DFT results

When Nb substituting for V in Ti3VC2N2 in P4/mmm (1 in 4) is calculated with r2SCAN meta-GGA, the ΔE$_{sub}$ is -0.2 eV. When ScNiAl$_{4}$(110) surface in P2$_{1}$/m (11.4 Å thick layer) is calculated with BEEF-vdW, the vacuum work function is 4.3 eV. We ran DFT (PBEsol) on Zr$_{4}$RuAlC$_{2}$ in P$\bar{6}$m2 and found that its average volume per atom is 16 Å3/atom. When AuCu(110) surface in Pm$\bar{3}$m (6.5 Å thick layer) is calculated with DFT-LDA (remark: doubtful), the vacuum work function is 5.3 eV. When SrGaSiH in P3m1 is calculated with r2SCAN meta-GGA (remark: doubtful), the nearest-neighbor distance averaged over all atoms is 2.101 Å and the minimum interatomic distance is 1.744 Å. We ran DFT-LDA on Co$_{2}$PdNi$_{2}$(10$\bar{1}$1) surface in R$\bar{3}$m (8.8 Å thick layer) and found that its net spin moment is 1.0 μB per atom. We ran DFT (PBEsol) on neutral Nb on the Sc site in ScNbPd$_{6}$ in P4/mmm (supercell size: 32 atoms, reference: pure elements) and found that its formation energy is 2.8 eV. When neutral interstitial H in WCo$_{3}$Ni$_{4}$ in I4/mmm (supercell size: 32 atoms) is calculated with DFT (PBEsol), the DOS near E$_{F}$ (about ±0.4 eV) is 1.087 states/eV per atom, the spin polarization near the Fermi level is -34.10 %, the total spin magnetic moment of the cell is 17.24 μB and the highest spin moment of any atom is 1.725 μB. When LaPd$_{2}$Al$_{3}$ in P6/mmm is calculated with OFR2, the DOS near E$_{F}$ (about ±0.4 eV) is 0.484 states/eV per atom. We ran r2SCAN meta-GGA on Ti$_{4}$Mo$_{3}$(110) surface in C2/m (8.0 Å thick layer) and found that its surface energy γ is 2.3 J/m2. When ZrTi$_{5}$(10$\bar{1}$0) surface in P$\bar{6}$2m (17.7 Å thick layer) is calculated with r2SCAN meta-GGA, the surface energy γ is 2.1 J/m2. We ran optB88-vdW on La$_{5}$CS$_{4}$(110) surface in I4/m (6.4 Å thick layer) and found that its vacuum work function is 2.7 eV. When a substitutional Pb impurity at the Ta site (next to 6 C) in TaNbCN in P3m1 (sublattice concentration 1/12) is calculated with r2SCAN+rVV10, the DOS near E$_{F}$ (about ±0.4 eV) is 0.350 states/eV per atom. When a (010) slab of barytocalcite Ba$_{0.5}$Ca$_{0.5}$CO$_{3}$ (10.4 Å slab) is calculated with DFT (PBEsol), the electron affinity is 1.9 eV. When Bi substituting for Pd in L12 PdCu3 in Pm-3m (1 in 8) is calculated with SOGGA, the DOS near E$_{F}$ (about ±0.4 eV) is 0.315 states/eV per atom. When V$_{2}$NiCu(110) surface in P4/mmm (3.5 Å thick layer) is calculated with HSE06 hybrid DFT, the DOS near E$_{F}$ (about ±0.2 eV) is 0.789 states/eV per atom. We ran DFT (PBEsol) on TiRhPtPd in P-1 and found that its DOS near E$_{F}$ (about ±0.4 eV) is 0.621 states/eV per atom, its Voigt–Reuss–Hill shear modulus is 122.3 GPa, its aggregate Young's modulus Y (VRH) is 314.9 GPa, its ν (Hill average) is 0.287, its v$_{L}$ (polycrystal) is 5.580 km/s and its transverse acoustic velocity v$_{T}$ in polycrystalline form is 3.051 km/s. When RbMgAgTe$_{2}$(100) surface in I$\bar{4}$m2 (11.2 Å thick layer) is calculated with DFT-LDA, the calculated energy gap is 0.7 eV. When a substitutional Bi impurity at the Sn site in Au$_{3}$In$_{3}$Sn in R$\bar{3}$ (sublattice concentration 1/4) is calculated with r2SCAN meta-GGA, the unit-cell parameter a is 8.273 Å, the cell length c is 17.36 Å, the average distance from the impurity site to the 6 nearest atoms is 3.029 Å and the relative variation of the volume per atom is 1.273 %. We ran PET-OMat-S (machine-learned potential) on Sc2IrPt3 in R-3m and found that its Voigt–Reuss–Hill shear modulus is 85.28 GPa, its aggregate Young's modulus Y (VRH) is 221.7 GPa, its elastic stiffness coefficient c$_{11}$ is 313.4 GPa, its elastic stiffness coefficient c$_{12}$ is 135.5 GPa, its elastic stiffness coefficient c$_{13}$ is 104.0 GPa and its elastic stiffness coefficient c$_{33}$ is 349.3 GPa. We ran EAM (force field) on MoW2Pt12 in I4/m and found that its B$_{0}$ is 228 GPa. We ran DFT (PBEsol) on the (010) surface of Ag2HgGeSe3Te in Cm (12.6 Å film) and found that its VBM depth below vacuum is 5.5 eV. We ran HISS on Bi substituting for Se (site 2 of 2) in BaSc2Se4O12 in P-1 (1 in 8) and found that its calculated largest gap near E$_{F}$ is 4.616 eV, its calculated gap between the highest occupied and lowest unoccupied levels is 1.719 eV, its total spin magnetic moment of the cell is 1 μB and its highest spin moment of any atom is 0.422 μB. We ran PBEsol+D3 on Ba$_{3}$In$_{2}$Ge$_{4}$ in C2/m and found that its DOS near E$_{F}$ (about ±0.2 eV) is 0.148 states/eV per atom.